Calculated properties

crystal	space group	case	functional	remark	result	experiment
Sr23HgZr4O32	Cmmm	-	PBE0	-	formation energy -2.91 eV per atom	-
CsBa7Sc4Nb4O24	P-43m	(211) surface	DFT-r2SCAN	-	surface energy 1.27 J/m²	-
GaNiPt₂	P4/mmm	-	DFT-r2SCAN	-	shear modulus 93 GPa; Young's modulus 244 GPa	-
MnNaKAs₂O₆	P2₁	-	r2SCAN+U	-	magnetic moment 0.00 μB per atom	-
Tl₂Hf₄C₃	R3̄m	ISPIN = 1	DFT-r2SCAN	-	volume 16.5 Å³ per atom	-
Rh5Al3	Cmmm	-	DFT-r2SCAN	-	surface energy of the lowest termination of the easiest face 1.98 J/m²; work function of the lowest termination of the easiest face 4.84 eV	-
Zn₂Tl₃KB₄O₁₀	P1̄	-	DFT-r2SCAN	-	mean surface energy of the equilibrium shape 0.16 J/m²; share of the equilibrium shape on its main form of face 71 %; flatness of the equilibrium shape 3.79; elongation of the equilibrium shape 1.88; formation energy of a 5 nm particle -1.938 eV per atom	-
Ti₄Ag₂O₉	P3̄c1	-	DFT-PBEsol	-	bulk modulus 134 GPa	-
Ni₃Co₅	Cmmm	Hᵢ center	DFT-r2SCAN	-	binding energy of one added H atom -0.20 eV; volume that one added H atom takes up 2.0 Å³	-
ThLi₈O₆(0001) slab	R3̄	-	DFT-r2SCAN	-	ionization energy 4.06 eV	-
PaBO₄	I4₁/amd	-	DFT-r2SCAN	-	shear modulus 83 GPa; Young's modulus 221 GPa	-
BaLu2O4	Cmcm	-	DFT-r2SCAN	-	formation energy -3.52 eV per atom	-
ZrOSe	P2₁3	-	r2SCAN+rVV10	-	volume 16.5 Å³ per atom	-
Ba4GeSiAs8	I-4	-	r2SCAN+rVV10	-	magnetic moment 0.00 μB per atom	-
Os3IrAlSi3	R-3m	-	DFT-r2SCAN	-	magnetic moment 0.00 μB per atom	-
AlAs₂O₆	P6₃	-	DFT-r2SCAN	-	shear modulus 50 GPa; Young's modulus 116 GPa	-
Rh₄NbGe(001) slab	P4/mmm	-	DFT-r2SCAN	-	adsorption energy of whole H2O in r2SCAN -0.21 eV	-
Ga₅V₄O₁₆(PO₄)·H₂O	P1	window: 3000 4000	DFT-r2SCAN	-	strongest infrared line between 3000 and 4000 cm⁻¹ 3583 cm⁻¹; strength of the strongest infrared line between 3000 and 4000 cm⁻¹ 689 km/mol per formula unit; strength per volume of all the infrared lines between 3000 and 4000 cm⁻¹ 2.34 km/mol per Å³; share of the strongest infrared line between 3000 and 4000 cm⁻¹ in the strength of all 2 %; highest vibration at Γ, without the longitudinal shift 3659 cm⁻¹	-
ordered Ga₀.₅Al₀.₅Te	R3m	-	r2SCAN+rVV10	-	binding energy of a hydrogen-like donor 50.0 meV; orbital radius of a hydrogen-like donor 15.5 Å; static permittivity that screens a point charge 9.2	-
columbite-type V₂ZnO₆	-	-	DFT-r2SCAN	-	density 4.84 g/cm³; energy above competing phases 11 meV/atom; cohesive energy 5.42 eV/atom	V2ZnO6 (C2): density = 4350 kg/m³
In25Se24	C2/m	-	r2SCAN+rVV10	-	density 5.35 g/cm³; energy above competing phases 35 meV/atom; cohesive energy 3.28 eV/atom; states at Fermi level 0.14 per eV per atom	-
W₁₂CuY₁₁O₄₈	C2/m	-	r2SCAN+U	the magnetic order is undecided	magnetic moment 0.06 μB per atom	-
Hf3Zr3W4N6S8Cl4F2	P3	-	DFT-r2SCAN	-	magnetic moment 0.00 μB per atom	-
B20 NiSi	P213	-	DFT-r2SCAN	-	shear modulus 45 GPa; Young's modulus 125 GPa	NiSi (Pnma): Young's modulus = 132 GPa (average for polycrystalline thin film)